Crystal & Symmetry & System & Theory & DOS within ~0.4 eV of E$_{F}$ [states/eV per atom] \\
\hline
TiMo$_{2}$RuN$_{4}$ & P-3m1, No. 164 & F$_{N}$ (next to 3 Mo and 3 Ru), 1 out of 16 & SG4 & 0.542 \\